Computed values

crystal  space group  functional  remark  E$_{mix}$ (ref. Ba$_{3}$Se and Ba$_{3}$Te, both R$\bar{3}$m) [meV atom⁻¹]
Ba$_{9}$TeSe$_{2}$  C2/m, No. 12  AM05  doubtful: it includes the strain energy of another functional's geometry  2.906